Computed values

Compound, Symmetry, System, experimental value, Method, Result
VO2, "I4_1/amd, no. 141", at 3 GPa, "VO2 (monoclinic, P21/c) at ambient pressure: density = 4.65 g/cm³ (X-ray density)", PBE, lattice constant a 3.761 Å; lattice constant c 9.183 Å; density 4.242 g/cm³; mean distance to the nearest neighbour 1.916 Å; mean distance from the V site to its 6 nearest neighbours 1.920 Å
delafossite CuAlO2, "R-3m, no. 166", -, "a = 2.86, c = 16.95 Å (delafossite), density = 5.104 g/cm³ (rhombohedral, X-ray)", PBE, lattice constant a 2.882 Å; lattice constant c 17.12 Å; density 4.957 g/cm³; mean distance to the nearest neighbour 1.895 Å; shortest distance from Al to its first shell of neighbours 1.925 Å; longest distance from Al to its first shell of neighbours 1.925 Å